ωB97M-V//ωB97X-D3(BJ) run on reactant complex of the gas-phase protolysis Hf(N(CH3)2)3Cp + CH3OH → Hf(N(CH3)2)3(CH3O) + CpH, singlet state (remark: not checked against measurements) finished: ΔH(298 K) relative to separated reactants = -31.0 kJ/mol
PBEsol on HSE06 geometries run on hafnon (HfSiO4), Y_Hf-La_Hf complex, charge 0, spin 1, about C1 symmetry, nucleus: La with 8 O at 2.29 to 2.48 Å, part of the defect, 4.84 Å from the atom with the most spin (remark: the defect's images may have set the spin's place) finished: N↑ − N↓ in the atom's Voronoi cell = 0.025 electrons
r2SCAN ΔSCF on HSE06 geometries run on Si4O5N2 on Si(001), Si atom (bonded to 1 F at 1.58 Å, 2 O at 1.64 to 1.65 Å and 1 N at 1.75 Å; bonded to the added F; 2.4 Å into the amorphous Si4O5N2 from the interface) at an O vacancy with added F (charge 0; spin moment 1 μB; 2.1 Å into the amorphous Si4O5N2 from the interface) in a stack (remark: atoms' shifts narrowly missed their lab check; one small model of the interface; the mean of any spin-split line; the frozen core made Si's shifts 12% too large in test molecules; includes this model's interface dipole) finished: ΔBE(Si 2p) vs. the interior mean of defect-free Si = 4.44 eV
HSE06 ΔSCF run on Si3N4 on Si(001), N atom (bonded to 1 H at 1.02 Å and 2 Si at 1.71 to 1.76 Å; 3.2 Å from the defect's centre; 0.2 Å into the amorphous Si3N4 from the interface) at interstitial H (charge +1; 0.9 Å into the amorphous Si3N4 from the interface) in a stack (remark: atoms' shifts narrowly missed their lab check; one small model of the interface; a bond of the stack has broken) finished: N 1s binding energy shift with respect to the same atom without the defect = 2.49 eV
r2SCAN on HSE06 geometries run on HfO2 (Pca21), Ta on Hf's site next to Y on Hf's site, charge +1, spin 1/2, about C1 symmetry, nucleus: Hf with 7 O at 2.05 to 2.21 Å, 2.15 Å from the atom with the most spin (remark: the electron may be partly the host's own; the isotropic part lacks core polarization) finished: ¹⁷⁷Hf isotropic hyperfine parameter a_iso = -19.2 MHz, dipolar ¹⁷⁷Hf hyperfine coupling constant T (A∥ = a_iso + 2T) = 0.58 MHz
optB88-vdW on rev-vdW-DF2 geometries run on unpassivated (110) face of rutile-structured GeO2, ordered monolayer of the carboxylic acid C9H18O2 (R-COOH → RCOO* + H*, R = octyl, H* on a surface anion), 3.74 × 10¹⁴ molecules/cm², 2 per cell (remark: this kind of calculation missed its lab check; sensitive to the slab's thickness; such changes were mostly too negative) finished: work function change upon coating (vacuum level shift, no band bending) = -2.50 eV
r2SCAN on r2SCAN+rVV10 geometries run on bare, unpassivated (-111) surface of the monoclinic polymorph of ZrO2, C atom (bonded to 3 H and N; one of 2 alike) of intact adsorbed HNMe2, adsorbed at an areal density of 0.75/nm² finished: Bader charge on C in the ground state = 0.35 e, final-state Bader charge of C, including the core-hole charge = -0.78 e, number of electrons gained by the adsorbate on core-hole formation from Bader analysis, which overestimates the charge transfer = 0.11, range (max − min) of C 1s shifts over like atoms in the initial-state approximation = 0.19 eV
ωB97M-V/SMD//B3LYP-D4 with no outer waters and a literature proton hydration energy run on acid dissociation [Sn(C6H4O2)(H2O)2] ⇌ [Sn(C6H4O2)(OH)]⁻ + H2O + H⁺ in aqueous solution, ligand, in any protonation state: catecholate (remark: this method missed its lab check; the method's mean absolute error on like measurements is 4.1 log units) finished: pKa value at 25 °C = 4.2, standard free energy of reaction (ΔG°_r, 25 °C) = 24.1 kJ/mol
r²SCAN run on AlN, Ca_Al-Be_Al complex, lowest-energy structure taken separately for each charge (remark: the pair may not be bound; not checked against measurements) finished: relaxation volume for q = -2, EF at the VBM = 8.7 Å^3, relaxation volume (charge state -2, electron reservoir at the CBM) = -4.8 Å^3, gradient of formation energy against tensile biaxial strain, (001) plane, charge -2, p-type limit (EF at VBM) = -426 meV/%, linear coefficient of E_f(ε) for uniaxial stress in the [100] direction, ε > 0 in tension, charge state -2, εF at the VBM = -152 meV/%
r2SCAN on PBEsol geometries run on Ru (P63/mmc), randomly placed Cu atoms on Ru sites, 6.2 per 100 lattice sites finished: N(EF) = 0.80 states/(eV atom)
HSE run on GaP, V_P-Cd_Ga complex, charge +1, spin 1/2, about Cs symmetry, nucleus: P with 4 Ga at 2.36 to 2.37 Å, 5.8 Å from the atom with the most spin, mean of 2 alike (remark: this charge is never the stable one; the isotropic part lacks core polarization) finished: isotropic hfcc a(³¹P) = 14.4 MHz, dipolar ³¹P hyperfine coupling T (A∥ = A_iso + 2T) = 1.57 MHz
r2SCAN on HSE06 geometries run on c-BN, vanadium at the boron position, charge +1, spin 1/2, about D2d symmetry, nucleus: B with 4 N at 1.55 to 1.57 Å, 4.44 Å from the atom with the most spin, mean of 8 alike (remark: in a test radical the isotropic part was over 25% off the all-electron value) finished: a_iso(¹¹B) = 0.34 MHz, A_dip(¹¹B) (A∥ = A_iso + 2A_dip) = 0.28 MHz
r2SCAN+rVV10//rev-vdW-DF2 run on the reaction 1/2 [Cu(iPr-amd)]2(g) + 2 [AlH(CH3)2]2(g) → CuAl(s) + Al(iPr-amd)(CH3)2(g) + 2 Al(CH3)3(g) + 2 H2(g), iPr-amd: N,N'-diisopropylacetamidinate (remark: this method missed its lab check, putting depositions too far uphill) finished: ΔEel for the reaction = -1.23 eV, Gibbs free energy of reaction at 200 °C and 1 bar partial pressure of each gas = -3.06 eV, Gibbs free energy of reaction at 300 °C and 1 bar partial pressure of each gas = -3.41 eV, Gibbs free energy of reaction at 400 °C and 1 bar partial pressure of each gas = -3.76 eV
HSE run on Cl-doped amorphous In-Ga-O (one Cl_O, In:Ga = 1:5), averaged over sites (remark: a learned potential made the glass; not checked against measurements; the sites that gave a value needn't be typical) finished: Fermi level, counted upwards from the conduction band minimum, at which the ion takes two electrons and parts into a neutral O vacancy and a distant ion (charge +1) = 0.47 eV
rev-vdW-DF2 run on uncoated TiC(100) substrate, ordered monolayer of the phosphonic acid C12H27O3P (R-PO(OH)2 → RPO3H* + ½ H2, R = dodecyl), 4.29 × 10¹⁴ molecules/cm², 2 per cell finished: total number of gauche linkages in the tails = 0 per cell, mean count of surface attachment bonds = 2 per molecule, average O(molecule)–Ti(surface) bond distance = 2.06 angstrom
PBEsol on rescaled r2SCAN geometries run on Nb3Al (Pm-3n, #223), freestanding 1.24 nm (100) film, 9-layer slab, Al/Nb-terminated on both sides, transport along the lower-conductivity in-plane <100> direction at 300 K (remark: not checked against measurements; functionals differ widely on its moments) finished: ballistic conductance per unit width at E − EF = -0.2 eV = 8.67 G₀/nm, ballistic conductance per unit width at E − EF = -0.1 eV = 9.40 G₀/nm, ballistic conductance per unit width at E − EF = +0.1 eV = 7.89 G₀/nm, ballistic conductance per unit width at E − EF = +0.2 eV = 9.60 G₀/nm